First-principles data

PBE0-D4//rev-vdW-DF2 predicts that solid Ga(hmds)(C7H13N)H2 (C7H13N has SMILES C1CN2CCC1CC2) (molecular crystal, space group P21/c, 4 formula units per primitive cell) (remark: the same calculation in rev-vdW-DF2 missed its lab check on differences between like compounds) has a static-lattice sublimation energy of 115.2 kJ mol⁻¹, a subl. enthalpy (298 K, ΔE_static − 2RT approximation) of 110.3 kJ mol⁻¹ and a D4 dispersion contribution to the static sublimation energy of 122.7 kJ mol⁻¹.
PBE0-D4//rev-vdW-DF2 gives solid Ir(hfac)(C2H4)2 (molecular crystal, space group Pnma, 4 formula units per primitive cell, hypothetical packing copied from the Rh analogue) (remark: the same calculation in rev-vdW-DF2 missed its lab check on differences between like compounds) a static-lattice sublimation energy of 83.6 kJ mol⁻¹, a subl. enthalpy (298 K, ΔE_static − 2RT approximation) of 78.7 kJ mol⁻¹ and a D4 dispersion contribution to the static sublimation energy of 99.8 kJ mol⁻¹.
rev-vdW-DF2 gives solid Al(C9H18NO)(C7H13N)H2 (C9H18NO has SMILES CC1(C)CCCC(C)(C)N1[O-], C7H13N has SMILES C1CN2CCC1CC2) (crystal of discrete molecules packed in P21/m, 2 f.u. in the primitive cell) (remark: this method missed its lab check on differences between like compounds; this functional's sublimation energies depend on the pseudopotentials) a static-lattice sublimation energy of 133.4 kJ mol⁻¹, a subl. enthalpy (298 K, ΔE_static − 2RT approximation) of 128.5 kJ mol⁻¹, a cohesive energy of the crystal relative to unrelaxed molecules of 137.2 kJ mol⁻¹ and a single-molecule energy change on optimisation in vacuo from the solid-state geometry of -3.8 kJ mol⁻¹.
r2SCAN+rVV10//rev-vdW-DF2 gives solid Cu(C4H2Cl6N3)2 (C4H2Cl6N3 has SMILES N=C(N=C([NH-])C(Cl)(Cl)Cl)C(Cl)(Cl)Cl) (molecular crystal, SG P-1, 1 f.u./primitive cell) (remark: the same calculation in rev-vdW-DF2 missed its lab check on differences between like compounds) a static-lattice sublimation energy of 184.3 kJ mol⁻¹ and an enthalpy change on sublimation at 298 K of 180.0 kJ mol⁻¹.
PBE0-D4//rev-vdW-DF2 gives solid Os3(C5HF6N2)(CO)10H (C5HF6N2 has SMILES FC(F)(F)c1cc(C(F)(F)F)[n-]n1) (crystal of discrete molecules packed in P21/c, 4 f.u. in the primitive cell) (remark: the same calculation in rev-vdW-DF2 missed its lab check on differences between like compounds) a static-lattice sublimation energy of 124.4 kJ mol⁻¹, a subl. enthalpy (298 K, ΔE_static − 2RT approximation) of 119.5 kJ mol⁻¹ and a D4 dispersion contribution to the static sublimation energy of 149.9 kJ mol⁻¹.
r2SCAN-D4//rev-vdW-DF2 gives the sublimation Al2(C2H7N2)2(Me)4(s) → Al2(C2H7N2)2(Me)4(g) (C2H7N2 has SMILES CN(C)[NH-]) (molecular crystal, space group P-1, 1 formula unit per primitive cell, hypothetical packing copied from the Ga analogue) (remark: the same calculation in rev-vdW-DF2 missed its lab check on differences between like compounds) a static-lattice sublimation energy of 97.9 kJ mol⁻¹, an enthalpy change on sublimation at 298 K of 92.1 kJ mol⁻¹ and a D4 dispersion contribution to the static sublimation energy of 56.7 kJ mol⁻¹.
PBE0-D4//rev-vdW-DF2 gives solid C4H9F3Si (SMILES C[Si](C)(C)C(F)(F)F) (molecular crystal, space group P21/m, 2 formula units per primitive cell) (remark: the same calculation in rev-vdW-DF2 missed its lab check on differences between like compounds) a static-lattice sublimation energy of 48.1 kJ mol⁻¹, an enthalpy change on sublimation at 298 K of 43.0 kJ mol⁻¹ and a D4 dispersion contribution to the static sublimation energy of 45.6 kJ mol⁻¹.
rev-vdW-DF2 predicts that solid Fe(C5H4Me)2 (crystal of discrete molecules packed in P21/c, 4 f.u. in the primitive cell) (remark: this method missed its lab check on differences between like compounds; this functional's sublimation energies depend on the pseudopotentials) has a static-lattice sublimation energy of 92.1 kJ mol⁻¹, a subl. enthalpy (298 K, ΔE_static − 2RT approximation) of 87.1 kJ mol⁻¹, a cohesive energy of the crystal relative to unrelaxed molecules of 93.2 kJ mol⁻¹ and a single-molecule energy change on optimisation in vacuo from the solid-state geometry of -1.1 kJ mol⁻¹.
PBE0-D4//rev-vdW-DF2 predicts that solid Cu(C7H11N2)2 (C7H11N2 has SMILES CC([NH-])=CC1=NCCC1) (crystal of discrete molecules packed in P-1, 2 f.u. in the primitive cell) (remark: the same calculation in rev-vdW-DF2 missed its lab check on differences between like compounds) has a static-lattice sublimation energy of 130.4 kJ mol⁻¹, an enthalpy change on sublimation at 298 K of 124.1 kJ mol⁻¹ and a D4 dispersion contribution to the static sublimation energy of 143.8 kJ mol⁻¹.
r2SCAN-D4//rev-vdW-DF2 gives solid Al2(C8H5F3NO)2(OtBu)4 (C8H5F3NO has SMILES [O-]C(=Cc1ccccn1)C(F)(F)F) (molecular crystal, space group P21/c, 4 formula units per primitive cell) (remark: the same calculation in rev-vdW-DF2 missed its lab check on differences between like compounds) a static-lattice sublimation energy of 149.2 kJ mol⁻¹, a subl. enthalpy (298 K, ΔE_static − 2RT approximation) of 144.3 kJ mol⁻¹ and a D4 dispersion contribution to the static sublimation energy of 104.2 kJ mol⁻¹.
r2SCAN+rVV10//rev-vdW-DF2 predicts that solid Co(C13H14) (C13H14 has SMILES c1c[cH-]c(CCCc2ccc[cH-]2)c1) (molecular crystal, space group Pc, 2 formula units per primitive cell) (remark: the same calculation in rev-vdW-DF2 missed its lab check on differences between like compounds) has a static-lattice sublimation energy of 110.0 kJ mol⁻¹ and a subl. enthalpy (298 K, ΔE_static − 2RT approximation) of 105.0 kJ mol⁻¹.
rev-vdW-DF2 predicts that the sublimation 1/2 Al2I6(s) → AlI3(g) (molecular crystal, space group P21/c, 2 formula units per primitive cell) (remark: this method missed its lab check on differences between like compounds; this functional's sublimation energies depend on the pseudopotentials) has a static-lattice sublimation energy of 114.8 kJ mol⁻¹ and an enthalpy change on sublimation at 298 K of 110.0 kJ mol⁻¹.
rev-vdW-DF2 gives solid Al(PEt3)Cl3 (molecular crystal, space group P21/c, 4 formula units per primitive cell, hypothetical packing copied from the Ga analogue) (remark: this method missed its lab check on differences between like compounds; this functional's sublimation energies depend on the pseudopotentials) a static-lattice sublimation energy of 113.9 kJ mol⁻¹, a subl. enthalpy (298 K, ΔE_static − 2RT approximation) of 108.9 kJ mol⁻¹, a cohesive energy of the crystal relative to unrelaxed molecules of 119.9 kJ mol⁻¹ and a single-molecule energy change on optimisation in vacuo from the solid-state geometry of -6.1 kJ mol⁻¹.
r2SCAN-D4//rev-vdW-DF2 gives solid Al(C2H6Te)Br3 (C2H6Te has SMILES C[Te]C) (molecular crystal, space group Pbcm, 4 formula units per primitive cell) (remark: the same calculation in rev-vdW-DF2 missed its lab check on differences between like compounds) a static-lattice sublimation energy of 97.2 kJ mol⁻¹, an enthalpy change on sublimation at 298 K of 92.1 kJ mol⁻¹ and a D4 dispersion contribution to the static sublimation energy of 45.3 kJ mol⁻¹.
rev-vdW-DF2 gives solid Ti(C13H28N3)(C5H5)2 (C13H28N3 has SMILES CC(C)N=C([N-]C(C)C)N(C(C)C)C(C)C) (crystal of discrete molecules packed in P21/c, 4 f.u. in the primitive cell) (remark: this method missed its lab check on differences between like compounds; this functional's sublimation energies depend on the pseudopotentials) a static-lattice sublimation energy of 144.5 kJ mol⁻¹, a subl. enthalpy (298 K, ΔE_static − 2RT approximation) of 139.6 kJ mol⁻¹, a cohesive energy of the crystal relative to unrelaxed molecules of 148.6 kJ mol⁻¹ and a single-molecule energy change on optimisation in vacuo from the solid-state geometry of -4.1 kJ mol⁻¹.
rev-vdW-DF2 gives solid Ga2(C10H22N2O2)(Me)4 (C10H22N2O2 has SMILES CC(C)(C)N([O-])CCN([O-])C(C)(C)C) (crystal of discrete molecules packed in C2/c, 2 f.u. in the primitive cell) (remark: this method missed its lab check on differences between like compounds; this functional's sublimation energies depend on the pseudopotentials) a static-lattice sublimation energy of 116.8 kJ mol⁻¹, a subl. enthalpy (298 K, ΔE_static − 2RT approximation) of 111.9 kJ mol⁻¹, a cohesive energy of the crystal relative to unrelaxed molecules of 122.1 kJ mol⁻¹ and a single-molecule energy change on optimisation in vacuo from the solid-state geometry of -5.3 kJ mol⁻¹.
rev-vdW-DF2 predicts that solid Ru(C8H10O)(acac)2 (C8H10O has SMILES C1=CC2CC=CC(C1)O2) (crystal of discrete molecules packed in P-1, 2 f.u. in the primitive cell) (remark: this method missed its lab check on differences between like compounds; this functional's sublimation energies depend on the pseudopotentials) has a static-lattice sublimation energy of 144.9 kJ mol⁻¹, a subl. enthalpy (298 K, ΔE_static − 2RT approximation) of 140.0 kJ mol⁻¹, a cohesive energy of the crystal relative to unrelaxed molecules of 151.3 kJ mol⁻¹ and a single-molecule energy change on optimisation in vacuo from the solid-state geometry of -6.4 kJ mol⁻¹.
rev-vdW-DF2 gives solid Sc(iPr-guan)3 (crystal of discrete molecules packed in P-1, 2 f.u. in the primitive cell) (remark: this method missed its lab check on differences between like compounds; this functional's sublimation energies depend on the pseudopotentials) a static-lattice sublimation energy of 150.5 kJ mol⁻¹, an enthalpy change on sublimation at 298 K of 147.2 kJ mol⁻¹, a cohesive energy of the crystal relative to unrelaxed molecules of 157.5 kJ mol⁻¹ and a single-molecule energy change on optimisation in vacuo from the solid-state geometry of -7.0 kJ mol⁻¹.
r2SCAN+rVV10//rev-vdW-DF2 gives solid Zr(C6H10NO2)2(OtBu)2 (C6H10NO2 has SMILES CC([O-])=CC(=O)N(C)C) (molecular crystal, SG C2/c, 2 f.u./primitive cell, hypothetical packing modeled on the Ti analog) (remark: the same calculation in rev-vdW-DF2 missed its lab check on differences between like compounds) a static-lattice sublimation energy of 163.3 kJ mol⁻¹ and an enthalpy change on sublimation at 298 K of 158.1 kJ mol⁻¹.
r2SCAN+rVV10//rev-vdW-DF2 predicts that solid Ti(C5H12N3)2(C5H5)Cl (C5H12N3 has SMILES CN(C)C(=[N-])N(C)C) (crystal of discrete molecules packed in P21/c, 4 f.u. in the primitive cell) (remark: the same calculation in rev-vdW-DF2 missed its lab check on differences between like compounds) has a static-lattice sublimation energy of 174.0 kJ mol⁻¹ and a subl. enthalpy (298 K, ΔE_static − 2RT approximation) of 169.1 kJ mol⁻¹.
r2SCAN+rVV10//rev-vdW-DF2 gives solid Zn(hmds)2 (crystal of discrete molecules packed in P21/c, 4 f.u. in the primitive cell) (remark: the same calculation in rev-vdW-DF2 missed its lab check on differences between like compounds) a static-lattice sublimation energy of 114.6 kJ mol⁻¹ and an enthalpy change on sublimation at 298 K of 110.2 kJ mol⁻¹.
rev-vdW-DF2 predicts that solid Zr(C13H19)(C7H7) (C13H19 has SMILES C=C(C)[CH-]C1=CCC2CC1C2(C)C, C7H7 has SMILES C1=CC=C[CH-]C=C1) (molecular solid, space group P212121, 4 formula units in the primitive cell) (remark: this method missed its lab check on differences between like compounds; this functional's sublimation energies depend on the pseudopotentials) has a static-lattice sublimation energy of 129.2 kJ mol⁻¹, a subl. enthalpy (298 K, ΔE_static − 2RT approximation) of 124.2 kJ mol⁻¹, a cohesive energy of the crystal relative to unrelaxed molecules of 132.3 kJ mol⁻¹ and a single-molecule energy change on optimisation in vacuo from the solid-state geometry of -3.1 kJ mol⁻¹.
rev-vdW-DF2 gives GeBr4 in solid form (molecular crystal, space group Pa-3, 8 formula units per primitive cell) (remark: this method missed its lab check on differences between like compounds; this functional's sublimation energies depend on the pseudopotentials) a static-lattice sublimation energy of 65.3 kJ mol⁻¹, an enthalpy change on sublimation at 298 K of 60.4 kJ mol⁻¹, a cohesive energy of the crystal relative to unrelaxed molecules of 65.5 kJ mol⁻¹ and a single-molecule energy change on optimisation in vacuo from the solid-state geometry of -0.2 kJ mol⁻¹.
rev-vdW-DF2 gives solid Mo(C9H15N2Si)2O2 (C9H15N2Si has SMILES Cc1cccc([N-][Si](C)(C)C)n1) (crystal of discrete molecules packed in P21/c, 4 f.u. in the primitive cell) (remark: this method missed its lab check on differences between like compounds; this functional's sublimation energies depend on the pseudopotentials) a static-lattice sublimation energy of 162.7 kJ mol⁻¹, a subl. enthalpy (298 K, ΔE_static − 2RT approximation) of 157.8 kJ mol⁻¹, a cohesive energy of the crystal relative to unrelaxed molecules of 169.8 kJ mol⁻¹ and a single-molecule energy change on optimisation in vacuo from the solid-state geometry of -7.1 kJ mol⁻¹.
rev-vdW-DF2 predicts that solid Zn(C9H7N2)2 (C9H7N2 has SMILES c1ccc(-c2ccc[n-]2)nc1) (molecular solid, space group P41212, 4 formula units in the primitive cell) (remark: this method missed its lab check on differences between like compounds; this functional's sublimation energies depend on the pseudopotentials) has a static-lattice sublimation energy of 146.5 kJ mol⁻¹, a subl. enthalpy (298 K, ΔE_static − 2RT approximation) of 141.6 kJ mol⁻¹, a cohesive energy of the crystal relative to unrelaxed molecules of 150.3 kJ mol⁻¹ and a single-molecule energy change on optimisation in vacuo from the solid-state geometry of -3.8 kJ mol⁻¹.
r2SCAN+rVV10//rev-vdW-DF2 predicts that the sublimation In2(C2H6NO)2(Me)4(s) → In2(C2H6NO)2(Me)4(g) (C2H6NO has SMILES CN(C)[O-]) (molecular crystal, SG P21/c, 2 f.u./primitive cell, hypothetical packing modeled on the Ga analog) (remark: the same calculation in rev-vdW-DF2 missed its lab check on differences between like compounds; the real compound may be bridged, and far less volatile) has a static-lattice sublimation energy of 114.7 kJ mol⁻¹ and an enthalpy change on sublimation at 298 K of 109.8 kJ mol⁻¹.
PBE0-D4//rev-vdW-DF2 gives solid C8H18Br4Si2 (SMILES CC(C)(C)[Si](Br)(Br)[Si](Br)(Br)C(C)(C)C) (molecular crystal, SG P-1, 1 f.u./primitive cell) (remark: the same calculation in rev-vdW-DF2 missed its lab check on differences between like compounds) a static-lattice sublimation energy of 93.5 kJ mol⁻¹, an enthalpy change on sublimation at 298 K of 89.7 kJ mol⁻¹ and a D4 dispersion contribution to the static sublimation energy of 106.1 kJ mol⁻¹.
r2SCAN+rVV10//rev-vdW-DF2 predicts that solid Ti(C14H16Ge) (C14H16Ge has SMILES [CH3][Ge]([CH3])([C]1=CC=CC=C[CH-]1)[c-]1cccc1) (crystalline molecular solid, Pnma symmetry, primitive-cell Z = 4) (remark: the same calculation in rev-vdW-DF2 missed its lab check on differences between like compounds) has a static-lattice sublimation energy of 114.6 kJ mol⁻¹ and a subl. enthalpy (298 K, ΔE_static − 2RT approximation) of 109.6 kJ mol⁻¹.
r2SCAN-D4//rev-vdW-DF2 gives solid Ti(C12H24N3)2Cl2 (C12H24N3 has SMILES CC(C)N=C([N-]C(C)C)N1CCCCC1) (crystal of discrete molecules packed in P-1, 2 f.u. in the primitive cell) (remark: the same calculation in rev-vdW-DF2 missed its lab check on differences between like compounds) a static-lattice sublimation energy of 155.5 kJ mol⁻¹, a subl. enthalpy (298 K, ΔE_static − 2RT approximation) of 150.5 kJ mol⁻¹ and a D4 dispersion contribution to the static sublimation energy of 100.9 kJ mol⁻¹.
r2SCAN-D4//rev-vdW-DF2 gives solid Ga(C9H15N2)(Me)2 (C9H15N2 has SMILES CC(C)(C)NCc1ccc[n-]1) (molecular crystal, space group P21/c, 4 formula units per primitive cell, hypothetical packing copied from the Al analogue) (remark: the same calculation in rev-vdW-DF2 missed its lab check on differences between like compounds) a static-lattice sublimation energy of 111.5 kJ mol⁻¹, a subl. enthalpy (298 K, ΔE_static − 2RT approximation) of 106.6 kJ mol⁻¹ and a D4 dispersion contribution to the static sublimation energy of 58.8 kJ mol⁻¹.
rev-vdW-DF2 predicts that solid Sn(C17H31N2)Cl (C17H31N2 has SMILES CCCCC(=NC1CCCCC1)[N-]C1CCCCC1) (molecular crystal, space group Cmc21, 2 formula units per primitive cell) (remark: this method missed its lab check on differences between like compounds; this functional's sublimation energies depend on the pseudopotentials) has a static-lattice sublimation energy of 145.6 kJ mol⁻¹, a subl. enthalpy (298 K, ΔE_static − 2RT approximation) of 140.6 kJ mol⁻¹, a cohesive energy of the crystal relative to unrelaxed molecules of 159.5 kJ mol⁻¹ and a single-molecule energy change on optimisation in vacuo from the solid-state geometry of -13.9 kJ mol⁻¹.
r2SCAN+rVV10//rev-vdW-DF2 predicts that solid Al2(tmeda)(Me)6 (crystal of discrete molecules packed in P21/c, 2 f.u. in the primitive cell) (remark: the same calculation in rev-vdW-DF2 missed its lab check on differences between like compounds) has a static-lattice sublimation energy of 141.4 kJ mol⁻¹ and an enthalpy change on sublimation at 298 K of 135.7 kJ mol⁻¹.